Calculated properties

| formula | space group | functional | result |
|---|---|---|---|
| orthorhombic SrYAuSe2S | Cmcm, no. 63 | r²SCAN | m_h* along a 0.29 m₀; hole effective mass along the b axis 1.1 m₀; hole effective mass along c 1.3 m₀ |
| orthorhombic silver scandium tin telluride AgScSnTe3 | Cmcm, no. 63 | r2SCAN+rVV10 | m_h* along a 0.21 m₀; hole effective mass along the b axis 0.68 m₀; hole effective mass along c 0.85 m₀ |
| monoclinic rubidium lead cadmium telluride Rb2PbCd2Te4 | C2/m, no. 12 | r2SCAN+rVV10 | hole effective mass along the b axis 0.38 m₀; hole effective mass along c 0.71 m₀; hole effective mass perpendicular to the bc plane 44 m₀ |
| orthorhombic barium neodymium iron oxide Ba2Nd2Fe4O11 | Cmmm, no. 65 | r2SCAN+U | hole effective mass along c 1.5 m₀; m_h* along a 1.7 m₀; hole effective mass along the b axis 36 m₀ |
| tetragonal BaBe2AsP | I4mm, no. 107 | r²SCAN | m* of holes parallel to the (001) plane 0.27 m₀; hole effective mass along c 1.1 m₀ |
| monoclinic rubidium lead mercury oxide Rb2PbHgO4 | C2, no. 5 | r²SCAN | valence-band hole effective mass at an angle of 19° to the reciprocal axis a* 2.3 m₀; hole effective mass along the b axis 3.2 m₀; m_h* (19° from c) 4.5 m₀ |
| tetragonal Pd2OF2 | I4_1/amd, no. 141 | r²SCAN | m* of holes parallel to the (001) plane 6.3 m₀; hole effective mass along c 5.4 m₀ |
| trigonal cesium calcium cadmium bromide Cs3Ca2CdBr9 | P-3m1, no. 164 | r2SCAN+rVV10 | m* of holes parallel to the (001) plane 1.8 m₀; hole effective mass along c 1.8 m₀ |
| triclinic barium copper oxide Ba10Cu5O17 | P-1, no. 2 | HSE | effective mass of holes 1.7 m₀; hole effective mass along the lightest direction 0.63 m₀; hole effective mass along the heaviest direction 16 m₀; valence band DOS mass 2.7 m₀; effective density of states in the valence band at 300 K 1.1e+20 cm⁻³ |
| CsNa2MnO4 | I-42m | r2SCAN+U | m* of holes parallel to the (001) plane 3.3 m₀; hole effective mass along c 1.6 m₀ |
| RbIrO4 | C2/c | r²SCAN | hole effective mass along c 0.78 m₀; hole effective mass along the b axis 18 m₀; hole effective mass perpendicular to the bc plane 31 m₀ |
| trigonal RbMnIO6 | P312, no. 149 | r²SCAN | m* of holes parallel to the (001) plane 39 m₀ |
| beta-ZrNCl | - | r2SCAN+rVV10 | m* of holes parallel to the (001) plane 1.2 m₀; hole effective mass along c 1.0 m₀ |
| Ba3CuPtO6 | C2/c | r²SCAN | m*_h (∥ [101]) 1.7 m₀; m_h* at 18° from [10−1] 12 m₀; hole effective mass along the b axis 18 m₀ |
| monoclinic Ge2SeS | P2_1/m, no. 11 | r2SCAN+rVV10 | m_h* (4° from c) 0.46 m₀; hole effective mass along the b axis 1.7 m₀; valence-band hole effective mass at an angle of 4° to the reciprocal axis a* 1.8 m₀ |
| orthorhombic Rb5TcO4F2 | Amm2, no. 38 | r²SCAN | m_h* along a 14 m₀; hole effective mass along the b axis 43 m₀ |
| tetragonal sodium barium cerium fluoride Na2BaCeF8 | I-4m2, no. 119 | r²SCAN | m* of holes parallel to the (001) plane 4.7 m₀; hole effective mass along c 12 m₀ |
| Ta2S3 | P6322 | r²SCAN | m* of holes parallel to the (001) plane 0.68 m₀; hole effective mass along c 0.59 m₀ |
| tetragonal thorium tantalum oxide ThTa4O12 | I4/mmm, no. 139 | r²SCAN | m* of holes parallel to the (001) plane 2.9 m₀; hole effective mass along c 3.8 m₀ |
| Y2(CO3)2(C2O4)·2H2O | Cmcm | r2SCAN+rVV10 | hole effective mass along the b axis 3.4 m₀; hole effective mass along c 3.4 m₀ |
| monoclinic copper cadmium chloride Cu2Cd3Cl8 | C2/m, no. 12 | r2SCAN+rVV10 | hole effective mass along the b axis 3.6 m₀; m_h* (3° from c) 6.4 m₀ |
| gamma-FeO(OH) | Cmc21 | r2SCAN+U+rVV10 | m_h* along a 1.5 m₀; hole effective mass along c 1.9 m₀; hole effective mass along the b axis 17 m₀ |
| triclinic Mg2Al4Si5O18 | P1, no. 1 | r²SCAN | m_h* along a 2.2 m₀; m*_h (∥ [01−1]) 11 m₀ |
| rhombohedral indium aluminum oxide InAlO3 | R-3, no. 148 | r²SCAN | m* of holes parallel to the (001) plane 3.5 m₀; hole effective mass along c 2.0 m₀ |